Computed values

* tetragonal NpBr4F [#87]: r²SCAN+rVV10 onset of opposite-spin states below the top of the valence band 0.30 eV, spin splitting between the conduction band edges 0.73 eV
* triclinic KBa2MnCl8 [#2]: r²SCAN+U+rVV10 onset of opposite-spin states below the top of the valence band 0.12 eV, spin splitting between the conduction band edges 2.42 eV
* tetragonal Ag2CoCl4 [#121]: r²SCAN+U+rVV10 onset of opposite-spin states below the top of the valence band 0.04 eV, spin splitting between the conduction band edges 0.04 eV
* C10H26Cl2N6NiO8 [P-1]: r²SCAN+rVV10 onset of opposite-spin states below the top of the valence band 0.23 eV, spin splitting between the conduction band edges 0.06 eV
* orthorhombic ReF6: r²SCAN+rVV10 onset of opposite-spin states below the top of the valence band 3.75 eV, spin splitting between the conduction band edges 0.37 eV
* hexagonal EuSnSi3O9 [#188]: r²SCAN onset of opposite-spin states below the top of the valence band 4.32 eV, spin splitting between the conduction band edges 0.11 eV
* orthorhombic Ba4FeTi2O10 [#64]: r²SCAN+U onset of opposite-spin states below the top of the valence band 0.46 eV, spin splitting between the conduction band edges 0.29 eV
* trigonal MgZnCoF6 [#163]: r²SCAN+U onset of opposite-spin states below the top of the valence band 0.80 eV, spin splitting between the conduction band edges 0.22 eV
* triclinic C20H28N8Na2NiO6 [#2]: r²SCAN+rVV10 onset of opposite-spin states below the top of the valence band 0.21 eV, spin splitting between the conduction band edges 0.02 eV
* Rb3NpF8 [I4/mmm]: r²SCAN+U onset of opposite-spin states below the top of the valence band 1.03 eV, spin splitting between the conduction band edges 1.32 eV
* orthorhombic SrYbAl3O7 [#35]: r²SCAN onset of opposite-spin states below the top of the valence band 0.13 eV, spin splitting between the conduction band edges 3.77 eV
* monoclinic Sr(VO)2(PO4)2·4H2O [#9]: r²SCAN+U onset of opposite-spin states below the top of the valence band 1.43 eV, spin splitting between the conduction band edges 0.74 eV
* linarite (PbCu(SO4)(OH)2): r²SCAN+U+rVV10 onset of opposite-spin states below the top of the valence band 0.95 eV, spin splitting between the conduction band edges 1.50 eV
* V3O(PO4)3 [P21/m]: r²SCAN+U onset of opposite-spin states below the top of the valence band 1.66 eV, spin splitting between the conduction band edges 0.81 eV
* trigonal AgPuSnCl6 [#163]: r²SCAN+U onset of opposite-spin states below the top of the valence band 0.17 eV, spin splitting between the conduction band edges 1.35 eV
* triclinic C18H20CuN6O8 [#2]: r²SCAN+rVV10 onset of opposite-spin states below the top of the valence band 0.58 eV, spin splitting between the conduction band edges 1.11 eV
* monoclinic Na3Cr2NpSe6 [#12]: r²SCAN onset of opposite-spin states below the top of the valence band 1.09 eV, spin splitting between the conduction band edges 0.83 eV
* monoclinic Na2MoF5 [#15]: r²SCAN+U onset of opposite-spin states below the top of the valence band 3.07 eV, spin splitting between the conduction band edges 0.41 eV
* NaTlWF6 [P-31c]: r²SCAN+U onset of opposite-spin states below the top of the valence band 2.26 eV, spin splitting between the conduction band edges 0.92 eV
* orthorhombic KGdFeO3 [#63]: r²SCAN+U onset of opposite-spin states below the top of the valence band 0.33 eV, spin splitting between the conduction band edges 0.55 eV
* cubic Nd4Os6O19 [#197]: r²SCAN onset of opposite-spin states below the top of the valence band 0.13 eV, spin splitting between the conduction band edges 0.22 eV
* cubic Mn3FeS4 [#215]: r²SCAN onset of opposite-spin states below the top of the valence band 0.77 eV, spin splitting between the conduction band edges 0.83 eV
* triclinic Mg(VO)4(PO4)4 [#1]: r²SCAN+U onset of opposite-spin states below the top of the valence band 1.61 eV, spin splitting between the conduction band edges 0.01 eV
* InAlCrF6 [C2]: r²SCAN+U onset of opposite-spin states below the top of the valence band 1.66 eV, spin splitting between the conduction band edges 0.40 eV